Calculated properties

Within r²SCAN+U, Y4MgCr3O12 (P-1) is found to have a mean Bader basin volume V_Bader of Y of 12.0 Å3, a mean Bader basin volume V_Bader of Mg of 4.4 Å3, a mean Bader basin volume V_Bader of Cr of 7.2 Å3 and a mean Bader basin volume V_Bader of O of 12.1 Å3.
Within DFT-r2SCAN, ThVB4 (Cmmm) is found to have a mean Bader basin volume V_Bader of Th of 18.5 Å3, a mean Bader basin volume V_Bader of V of 9.8 Å3 and a mean Bader basin volume V_Bader of B of 9.5 Å3.
KLaTe2 (R-3m) was studied in r²SCAN+rVV10, where its mean Bader basin volume V_Bader of K equals 22.6 Å3, its mean Bader basin volume V_Bader of La equals 23.9 Å3 and its mean Bader basin volume V_Bader of Te equals 53.5 Å3.
Within DFT-r2SCAN, K2NbF7 (potassium heptafluoroniobate(V)) (P2_1/c) is found to have a mean Bader basin volume V_Bader of K of 18.8 Å3, a mean Bader basin volume V_Bader of Nb of 8.5 Å3 and a mean Bader basin volume V_Bader of F of 15.3 Å3.
Within DFT-r2SCAN, Ti3GaH (Pm-3m) is found to have a mean Bader basin volume V_Bader of Ti of 12.4 Å3, a mean Bader basin volume V_Bader of Ga of 22.9 Å3 and a mean Bader basin volume V_Bader of H of 5.5 Å3.
Ti4AgIn3 (I4/mmm) was studied in DFT-r2SCAN, where its mean Bader basin volume V_Bader of Ti equals 13.6 Å3, its mean Bader basin volume V_Bader of Ag equals 23.1 Å3 and its mean Bader basin volume V_Bader of In equals 24.2 Å3.
WCr2Pt8 (Immm) was studied in DFT-r2SCAN, where its mean Bader basin volume V_Bader of W equals 12.2 Å3, its mean Bader basin volume V_Bader of Cr equals 10.3 Å3 and its mean Bader basin volume V_Bader of Pt equals 17.5 Å3.
ZrOsP (Pnma) was studied in DFT-r2SCAN, where its mean Bader basin volume V_Bader of Zr equals 12.7 Å3, its mean Bader basin volume V_Bader of Os equals 18.3 Å3 and its mean Bader basin volume V_Bader of P equals 15.1 Å3.